Ba2ZnNSb in P21/m by MACE-MPA-0 (machine-learned potential) => elastic Debye temperature 203.0 K